First-principles data

| Crystal | System | Method | Remark | Core-level C 1s binding-energy shift (relative to C bonded to 2 H and 2 C in gaseous Si(nPr)(OMe)3) [eV] |
|---|---|---|---|---|
| amorphous SiO2 with 4.1 OH per nm² | C atom (in C4H11O2Si; bonded to 2 H and 2 C) of the adsorbed product of the step O-Si(nPr)(OMe)2* + H2O → O-Si(nPr)(OH)(OMe)* + MeOH (earlier: Si(nPr)(OMe)3 binds at O-H and loses OMe as MeOH), coverage 0.69 per nm² | HSE06 ΔSCF on r2SCAN+rVV10 geometries | not checked against measurements; one small patch, and a learned potential made the glass; the surface is metastable, as it has a lower form; the product may have lower forms | -0.52 |